Simulation summary

rubidium potassium magnesium hydride RbKMgH4 in No. 107, external pressure of 5 GPa | SCAN+rVV10 | computed VBM–CBM gap 4.14 eV
silver bismuth selenide Ag3BiSe4 in No. 12 | MACE-MPA-0 (machine-learned potential) | bulk modulus 48 GPa
ordered CaS0.5Se0.5 in No. 123, under biaxial strain of -0.75% in the (001) plane | r2SCAN0 | computed VBM–CBM gap 4.15 eV
ordered Al0.75In0.25As in No. 215 | MACE-MPA-0 (machine-learned potential) | average volume per atom 24.8 Å^3/atom
Sc4AsSe3 in Cmmm | DFT-PBEsol (remark: without LO-TO splitting) | highest phonon wavenumber at q = 0 (without LO–TO splitting) 266 cm⁻¹
lithium nickel bromide LiNiBr4 in No. 82 | r2SCAN+rVV10 (remark: not the ground state; doubtful: it relaxed to a cell whose proportions differ from the given one's by over 8%) | hole effective mass m_h* harmonically averaged over directions 1.046 m0 | largest single-site spin moment (m_max) 1.706 μ_B
strontium platinum silicide SrPtSi3 in No. 107 | r2SCAN+SOC | computed VBM–CBM gap 0.00 eV
SbSO in I4/mmm, +1% uniaxial strain along [110] | HISS | average volume per atom 17.2 Å^3/atom
francium yttrium sulfide FrYS2 in No. 194 | PET-MAD-S 1.6+D3(BJ) (machine-learned potential) | softest optical mode frequency at q = 0 (negative if unstable) 32.03 cm⁻¹
In3BP3As in No. 38 | DFT-r2SCAN | softest optical mode frequency at q = 0 (negative if unstable) 50.15 cm⁻¹ | lattice thermal conductivity (κ_xx + κ_yy + κ_zz)/3 at 300 K 8.646 W/m·K | average lattice thermal conductivity of the isotopically pure crystal at 300 K 8.670 W/m·K
Zr-V-Mo compound ZrV2Mo3 in No. 65, lattice parameters set to TiV2Mo3 values | DFT-r2SCAN | electrical resistivity at 300 K 12.7 uOhm cm
ordered In0.6Ga0.2Al0.2N in No. 160, under biaxial strain of -1.5% in the (10-10) plane | B3LYP | computed E_g (direct) 1.638 eV | E_strain 5.874 meV/atom | average in-plane stress (σ_xx + σ_yy)/2 (tensile > 0) -4.536 GPa
yttrium zinc antimonide YZn5Sb in No. 123 | DFT-PBEsol | electronic DOS in a window of about ±0.2 eV centered on the Fermi energy 0.469 states/eV per atom | shear modulus (VRH average) 31.51 GPa | VRH-averaged elastic modulus E 81.65 GPa | stiffness matrix element C11 96.47 GPa | stiffness matrix element C12 55.27 GPa | stiffness matrix element C13 42.23 GPa
MgPb3Se3Te in No. 160 | DD-RSH-CAM | computed VBM–CBM gap 1.71 eV
ordered PbGe0.75Sn0.25 in No. 8 | DFT-HSE06 | electronic DOS in a window of about ±0.2 eV centered on the Fermi energy 0.391 states/eV per atom
HgCN2 in No. 14, uniaxially strained by +2.4% along [001] | r2SCAN+rVV10 (remark: without LO-TO splitting) | highest phonon wavenumber at q = 0 (without LO–TO splitting) 2101 cm⁻¹
ScAlPAs in P3m1 | DFT-r2SCAN | electron effective mass m* 0.77 m0
manganese palladium copper germanide MnPdCuGe2 in No. 119 | DFT-r2SCAN | average volume per atom 16.0 Å^3/atom
Zr-Co-Ni-Pd compound Zr8Co2NiPd in No. 89 | PET-OMat-S (machine-learned potential) | transverse acoustic velocity v_T in polycrystalline form 1.581 km s⁻¹ | Debye temperature Θ_D from the average sound velocity 200.6 K
vanadium zinc copper carbide V4ZnCuC2 in No. 187 | WC | electronic DOS in a window of about ±0.2 eV centered on the Fermi energy 0.737 states/eV per atom
Ti6SeO5 in No. 189, +2% biaxial strain in (10-10), no Poisson relaxation | CHGNet 0.3.0 (machine-learned potential) (remark: without LO-TO splitting) | highest phonon wavenumber at q = 0 (without LO–TO splitting) 368 cm⁻¹
ordered Ba0.5Sr0.5MgSi0.5Ge0.5 in No. 44 | DFT-HSE06 | electronic DOS in a window of about ±0.4 eV centered on the Fermi energy 0.069 states/eV per atom | mixing energy relative to BaSrMg2Si2 and BaSrMg2Ge2 in the P4mm structure 0.144 meV/atom
CaInO6I in No. 149 | DFT-r2SCAN | formation enthalpy -1.54 eV/atom
1T-ZrS2 in No. 164 | PET-OMAD-S+D3(BJ) (machine-learned potential) | average volume per atom 20.4 Å^3/atom
titanium vanadium oxide Ti3VO6 in No. 146 | DFT-PBEsol | electronic DOS in a window of about ±0.4 eV centered on the Fermi energy 0.511 states/eV per atom | spin polarization around the Fermi energy -6.50 % | shear modulus (VRH average) 87.60 GPa | VRH-averaged elastic modulus E 233.1 GPa | Γ-point frequency of the computational cell's topmost phonon branch 572.8 cm⁻¹ | largest single-site spin moment (m_max) 1.379 μ_B
Cs3Br2I in No. 164 | DFT-r2SCAN (remark: without LO-TO splitting) | highest phonon wavenumber at q = 0 (without LO–TO splitting) 90 cm⁻¹
MgNbVO2F8 in Cm | r2SCAN+D3(BJ) | crystallographic density D_x 3.054 g/cc | mean nearest-neighbor separation 1.815 Å | unit cell dimension a 8.713 Å | length of lattice vector b 6.534 Å | β (conventional cell) 117.6 ° | mean nearest-neighbor distance d_NN(Nb) 1.689 Å
Cd-Ir-Ag compound Cd3Ir2Ag in No. 123 | DFT (LDA) (remark: without LO-TO splitting) | highest phonon wavenumber at q = 0 (without LO–TO splitting) 197 cm⁻¹
barium strontium gold phosphide BaSrAuP in No. 216 | TM | electron effective mass m* 0.15 m0
Na2InPS4 in No. 121 | DFT-r2SCAN | hole effective mass m_h* harmonically averaged over directions 1.180 m0
ordered SrScIn0.75Ga0.25 in No. 107 | HISS | average volume per atom 31.7 Å^3/atom
NaPSe2 in No. 166 | DFT-HSE06 | average volume per atom 21.3 Å^3/atom